Calculated properties

monoclinic SnGe3Si2N8 (Pm, no. 6), Sn_{Ge}⁰ center (site 3 of 3), 28 atoms per supercell, pure elements as reference | PET-OMat-S (machine-learned potential) | formation enthalpy 1.4 eV
thenardite-type Ag2SO4, (001) surface plane, 12.3 Å thin film | LDA | EA 5.2 eV
moncheite (PtTe2), Pt_{i}⁰ center, 27 atoms per supercell | PW91 | electronic DOS in a window of about ±0.4 eV centered on the Fermi energy 0.434 states/eV per atom
Tl2ZnGeSe4 (I-42m), neutral Zn vacancy, 32-atom cell, from the pure elements | MACE-MPA-0 (machine-learned potential) | formation enthalpy 2.1 eV
rhombohedral InBP2 (R3m, no. 160), (11-20) surface plane, 3.6 Å thin film | r²SCAN | EA 4.1 eV
cubic ordered Cs0.75K0.25F (Pm-3m, no. 221) | GGA-PBEsol | ΘD (elastic) 187.7 K
BiSbS3 (Cm), sheet, 2 layers | r²SCAN+rVV10 (remark: doubtful) | EA 5.2 eV
TlCl (Fm-3m), (001) surface, 6.5 Å film | GGA-PBE | EA 2.2 eV
cubic ordered Sn0.25Si0.75C (P-43m, no. 215), V_{Sn}⁰ center, 64 atoms per supercell, pure elements as reference | GGA-PBEsol (remark: doubtful: it includes the strain energy of another functional's geometry) | formation enthalpy 5.5 eV
trigonal gallium scandium aluminum nitride Ga3Sc2AlN6 (P31m, no. 157), (10-10) surface plane, 9.9 Å thin film | GGA-PBEsol | ionisation energy 4.3 eV
α-Ga2O3, (0001) surface plane, 9.0 Å thin film | HSE06@PBE | ionisation energy 8.3 eV
monoclinic ordered Si0.5Ge0.5 (C2/m, no. 12), (001) surface plane, hydrogen-terminated film, 20.1 Å thick | LDA | EA 3.5 eV